Calculated properties

[transition-state theory on optB88-vdW//r2SCAN+rVV10] bare Ru(0001), (1-ethyl-1,4-cyclohexadiene)(ethylbenzene)ruthenium adsorbed on a full inhibitor layer of butanal (bound by butanal → C4H7O* + ½ H2; 3.8 per nm²), 1.57 nm² cell (remark: not checked against measurements; with estimated vibrations): Arrhenius desorption activation energy of the intact molecule at 250 °C = 0.97 eV, log10 of the rate coefficient for molecular desorption in s⁻¹ at 150 °C = 7.5, log10 of the rate coefficient for molecular desorption in s⁻¹ at 250 °C = 9.7, log10 of the rate coefficient for molecular desorption in s⁻¹ at 350 °C = 11.2
[transition-state theory on HSE06-D3(BJ)//r2SCAN+rVV10] methylated amorphous SiO2 (a model of SiOCH), with 2.8 Si-CH3 and 1.4 OH per nm², butyl(dimethylamino)dimethylsilane adsorbed, 1.45 nm² cell (remark: not checked against measurements; one patch of a glass that a learned potential made; the slab may have a lower form): Arrhenius desorption activation energy of the intact molecule at 250 °C = 1.05 eV, log10 of the rate coefficient for molecular desorption in s⁻¹ at 150 °C = 6.7, log10 of the rate coefficient for molecular desorption in s⁻¹ at 250 °C = 9.1, log10 of the rate coefficient for molecular desorption in s⁻¹ at 350 °C = 10.7, log10 of the rate coefficient for molecular desorption in s⁻¹ at 450 °C = 11.8
[transition-state theory on HSE06-D3(BJ)//r2SCAN+rVV10] amorphous Al2O3 with 7.2 OH per nm², H2 adsorbed on a full inhibitor layer of trichloro(propyl)silane (bound by Si(nPr)Cl3 + H* → SiC3H7Cl2* + HCl; 2.7 per nm²), 1.11 nm² cell (remark: r2SCAN+rVV10 missed its lab check on layers' densities and losses; one patch of a glass that a learned potential made; the slab has a lower form): Arrhenius desorption activation energy of the intact molecule at 250 °C = 0.04 eV, log10 of the rate coefficient for molecular desorption in s⁻¹ at 150 °C = 12.2, log10 of the rate coefficient for molecular desorption in s⁻¹ at 250 °C = 12.3, log10 of the rate coefficient for molecular desorption in s⁻¹ at 350 °C = 12.4, log10 of the rate coefficient for molecular desorption in s⁻¹ at 450 °C = 12.4
[transition-state theory on HSE06-D3(BJ)//r2SCAN+rVV10] β-Si3N4(0001) with 6.0 OH and 6.0 NH per nm², carrying the product of O-H* + Ru(EtCp)2 → O-Ru(EtCp)* + EtCpH, H2 adsorbed, A = 1.50 nm² per cell (remark: not checked against measurements; includes a rearrangement of the surface; the slab has a lower form): Arrhenius desorption activation energy of the intact molecule at 250 °C = 0.38 eV, log10 of the rate coefficient for molecular desorption in s⁻¹ at 150 °C = 10.6, log10 of the rate coefficient for molecular desorption in s⁻¹ at 250 °C = 11.5, log10 of the rate coefficient for molecular desorption in s⁻¹ at 350 °C = 12.1, log10 of the rate coefficient for molecular desorption in s⁻¹ at 450 °C = 12.5